| Formula | Space group | System | Method | Remark | Result |
|---|---|---|---|---|---|
| Fe3Co3Ni2 | Fmmm | - | AM05 | doubtful: it includes the strain energy of another functional's geometry | energy of formation -0.01 eV per atom |
| tetragonal Rh3Pt12Cu | P4/mmm | - | PBEsol | - | bulk modulus 283 GPa |
| Co2NiCu | P3m1 | neutral Cu vacancy, 36-atom cell | PBEsol | - | density of states within about 0.4 eV of the Fermi level 0.915 states/eV per atom; spin polarisation near the Fermi level -53.91 %; largest spin moment on one atom 1.675 μB |
| L12 Ag3In (311) surface | - | 6.2 Å thick | r2SCAN | - | mean distance to the nearest neighbour 2.850 Å; distance between the film's outermost nuclei 5.060 Å; shortest distance between two atoms 2.831 Å |
| monoclinic Ag4Zn | C2/m | Pt replacing Ag (Pt_Ag), sublattice concentration 1/24 | r2SCAN+SOC | doubtful: it includes the strain energy of another functional's geometry | substitution energy -0.45 eV |
| trigonal Sn2Pt3S3Se7 | P3m1 | neutral vacant Pt site (Va_Pt) (site 1 of 3), 45-atom cell, chemical potentials of the pure elements | r2SCAN+rVV10 | - | defect formation energy 4.11 eV |
| Ca2LaCu4Ga2 | C2/m | - | r2SCAN+rVV10 | - | density of states within about 0.4 eV of the Fermi level 0.543 states/eV per atom |
| monoclinic Ga3Al2N2SbP2 | Cm | - | M11-L | - | density of states within about 0.4 eV of the Fermi level 0.086 states/eV per atom |
| tetragonal MoRu3Al2 (110) surface | P4/mmm | 8.4 Å thick | HISS | doubtful: it includes the strain energy of another functional's geometry | surface energy 2.77 J/m² |
| AuCu8 | - | (101) film, about 10 Å thick ({311} on the underlying cubic axes), with Mn for the outermost Cu | HSE06 | - | work function 3.59 eV |
| cubic MgScZrIr (110) surface | F-43m | 14.1 Å thick | vdW-DF2 | doubtful: it includes the strain energy of another functional's geometry | surface energy 0.68 J/m² |
| Pb2RuBiO6 | P21/c | (001) surface, 16.6 Å film | LDA | not the ground state | density of states within about 0.2 eV of the Fermi level 0.469 states/eV per atom; spin polarisation near the Fermi level 15.34 %; largest spin moment on one atom 1.313 μB |
| tetragonal MgTiTa | P4/nmm | Mo replacing Ta (Mo_Ta), sublattice concentration 1/8 | r2SCAN+SOC | doubtful: it includes the strain energy of another functional's geometry | substitution energy -0.36 eV |
| Rb2CoI4 | P21/m | neutral I interstitial, 28-atom cell | r2SCAN | - | largest shift of a host atom 0.949 Å |
| tetragonal SrNiGa3 | I4mm | neutral vacant Ga site (Va_Ga) (5-fold site), 25-atom supercell | HSE06 | - | density of states within about 0.4 eV of the Fermi level 0.405 states/eV per atom |
| triclinic In6AlAs5Sb2 | P1 | neutral In antisite on the Sb site (In_Sb) (next to 1 Al and 3 In), 28-atom supercell | HSE06 | - | calculated gap between filled and empty levels 0.000 eV |